compound & symmetry & functional & static k value \\
\hline
spinel ZnAl₂Se₄ & - & DFT-r2SCAN & 12.0 \\
CoMn₂O₄ & I4₁/amd, tetragonal & r2SCAN+U and HSE06 & 11.0 \\
UO2(O2)·4H2O & C2/c & r2SCAN and r2SCAN+rVV10 & 5.5 \\
Ba₃ZnTiWO₉ & P6₃mc, hexagonal & DFT-r2SCAN & 24.4 \\
Ti₃TeO₈ & P1, triclinic & DFT-r2SCAN & 9.6 \\
La3NS3 & Pnma & DFT-r2SCAN & 20.0 \\
La₆IrO₁₂ & R3̄, rhombohedral & r2SCAN and HSE06 & 22.1 \\
MgFeO(BO3) & Pnma & r2SCAN+U and HSE06 & 11.8 \\
Mg₂FeO₂(BO₃) ludwigite & - & r2SCAN+U and HSE06 & 11.0 \\
Cs3MnF7 & P4/mbm & r2SCAN+U and HSE06 & 7.9 \\
NASICON-type MnTi₄(PO₄)₆ & - & r2SCAN+U and HSE06 & 12.3 \\
GdS₂ & P2₁/c, monoclinic & r2SCAN and PBEsol & 22.9 \\
MgHfN₂ & R3̄m, rhombohedral & DFT-r2SCAN & 43.2 \\
K₂In₂B₂P₄O₁₆(OH)₂ & P1̄, triclinic & DFT-r2SCAN & 6.5 \\
MnV5O12 & C2 & r2SCAN+U and HSE06 & 11.6 \\
CuHgSeCl & Pbam & DFT-r2SCAN & 13.4 \\